{"compound": "2H-aluminum nitride", "system": "Pt-for-Al substitution, charge -1, spin 1, about Cs symmetry, nucleus: Pt with 4 N at 2.11 to 2.17 Å, part of the defect and with the most spin", "method": "DD-PBE0 on HSE06 geometries", "remark": "transition-metal guests' couplings missed their lab check; much of the isotropic part may be the PAW potential's error; the orbital term is left out, and may be large", "isotropic ¹⁹⁵Pt hyperfine coupling a [MHz]": -681}
{"compound": "HZO", "space_group": "Pc", "system": "Pt-for-Hf substitution, polar orthorhombic phase, Hf and Zr in alternate (001) planes, charge -3, spin 1/2, about C1 symmetry, nucleus: Pt with 3 O at 2.00 to 2.26 Å, 1 Zr at 2.77 Å and 1 Hf at 2.94 Å, part of the defect and with the most spin", "method": "PBEsol on HSE06 geometries", "remark": "transition-metal guests' couplings missed their lab check; this charge is never the stable one; much of the isotropic part may be the PAW potential's error; the orbital term is left out, and may be large", "isotropic ¹⁹⁵Pt hyperfine coupling a [MHz]": 3412}